* monoclinic HfO$_{2}$, nearest-neighbor N$_\text{i}$–N$_\text{i}$ pair, charge -1, spin 1/2, about Ci symmetry, nucleus: O with 3 Hf at 2.06 to 2.11 Å and 1 N at 2.34 Å, 2.34 Å from the atom with the most spin, mean of 2 alike: HSE06 spin-up minus spin-down p occupation in the atom's PAW sphere 0.015 electrons
* low quartz (SiO$_{2}$), nearest-neighbor Ga$_\text{Si}$–H$_\text{i}$ pair, charge +1, spin 1/2, about C1 symmetry, nucleus: O with 2 Si at 1.59 to 1.64 Å, 2.53 Å from the atom with the most spin: HSE06 (remark: HSE06, which gave the structure, may spread the hole too far) spin-up minus spin-down p occupation in the atom's PAW sphere 0.074 electrons
* monoclinic ZrO$_{2}$ in P2$_{1}$/c, C$_\text{i}$ defect, charge -1, spin 1/2, about C1 symmetry, nucleus: O with 1 C at 1.40 Å and 3 Zr at 2.12 to 2.34 Å, 1.4 Å from the atom with the most spin: HSE06 (remark: this charge is never the stable one) spin-up minus spin-down p occupation in the atom's PAW sphere 0.109 electrons
* InGaZnO$_{4}$ in P2/m, nearest-neighbor Li$_\text{Zn}$–Si$_\text{Ga}$ pair, Ga and Zn ordered in rows, charge +1, spin 1/2, about C1 symmetry, nucleus: O with 2 Ga at 1.86 to 2.08 Å and 2 Zn at 2.04 to 2.05 Å, 2.68 Å from the atom with the most spin: HSE06 spin-up minus spin-down p occupation in the atom's PAW sphere 0.036 electrons
* beta-Ga2O3 in C2/m, Ge on Ga's site next to a vacancy of Ga, charge -1, spin 1/2, on the Ga site with 4 O at a mean 1.84 Å and the Ga site with 4 O at a mean 1.84 Å, about Cs symmetry, nucleus: O with 3 Ga at 1.84 to 1.96 Å, 2.47 Å from the atom with the most spin: HSE06 (remark: this charge is never the stable one) spin-up minus spin-down p occupation in the atom's PAW sphere 0.041 electrons
* h-BN in P6$_{3}$/mmc, nearest-neighbor V$_\text{B}$–H$_\text{i}$ pair, at the measured lattice, charge -1, spin 1/2, about C2v symmetry, nucleus: N with 1 H at 1.02 Å and 2 B at 1.40 Å, 2.7 Å from the atom with the most spin: HSE06 spin-up minus spin-down p occupation in the atom's PAW sphere -0.004 electrons
* beta-Si$_{3}$N$_{4}$, Mg$_\text{Si}$ defect, charge 0, spin 1, about Cs symmetry, nucleus: N with 2 Si at 1.73 Å and 1 Mg at 2.02 Å, 3.09 Å from the atom with the most spin: HSE06 spin-up minus spin-down p occupation in the atom's PAW sphere 0.460 electrons
* sinoite (Si$_{2}$N$_{2}$O), Zn$_\text{Si}$ defect, charge -1, spin 1/2, about C1 symmetry, nucleus: N with 2 Si at 1.73 Å and 1 Zn at 2.03 Å, with the most spin: HSE06 spin-up minus spin-down p occupation in the atom's PAW sphere 0.505 electrons